Simulation summary

wurtzite ZnSe in P63mc by HSEsol → calculated direct gap Eg,dir 2.430 eV [lab value: band gap 2.83 eV (wurtzite, 300 K)]